Calculated properties

PET-OMAD-S (machine-learned potential) gives a sheet of CdMg3I8 (remark: doubtful: the cell and its end members may not have kept one structure) an energy of mixing from CdI2 and MgI2 as such sheets of 0.949 meV/atom.